Computed values

We ran PBEsol ΔSCF on r2SCAN+rVV10 geometries on a surface Ge atom (bonded to 3 Ge, and to O of the adsorbate; 0.6 Å below the adsorbate-free surface's top heavy atom; one of 2 alike) beside intact adsorbed O3 on bare Ge(100) slab with p(2×2) dimer buckling (coverage 0.78 per nm²) (remark: a 3p hole stands in for the 3d one; at best metastable, as a reacted form is lower) and found that its Ge 3d5/2 binding energy (referenced to the vacuum level of the adsorbate-free surface, calibrated to one measured line) is 34.00 eV and its ΔE_B(Ge 3d5/2) relative to the substrate line is 0.18 eV.
When a surface Ge atom (bonded to Si and 2 Ge, and to C of the adsorbate; 0.5 Å below the adsorbate-free surface's top heavy atom) beside intact adsorbed C2H4 on bare Si0.5Ge0.5(100), with buckled dimers (p(2×2)) (coverage 0.82 per nm²) is calculated with PBEsol ΔSCF on r2SCAN+rVV10 geometries (remark: one random arrangement of the alloy; a 3p hole stands in for the 3d one), the Ge 3d5/2 binding energy (referenced to the vacuum level of the adsorbate-free surface, calibrated to one measured line) is 33.91 eV and the ΔE_B(Ge 3d5/2) relative to the substrate line is -0.01 eV.